When a C atom (in C13H17HfO4; bonded to H, O and 2 C) of the adsorbed product of the step O-Hf(MeCp)2(OMe)* + O3 → O-Hf(MeCp)(OMe)(MeCpO3)* (earlier: Hf(MeCp)2Me(OMe) binds at O-H and loses Me as CH4) on α-cristobalite SiO₂ (101) with silanol number αOH = 4.9 nm⁻² (single silanols) (surface concentration Γ = 0.61 nm⁻²) is calculated with r²SCAN on r²SCAN+rVV10 geometries (remark: the product may have lower forms), the Bader charge of C (ground state) is 0.46 e, the Bader charge of C (with the core hole, counting its charge) is -0.53 e and the adsorbate's gain of Bader electrons with the core hole (which overstates the charge transfer) is 0.07.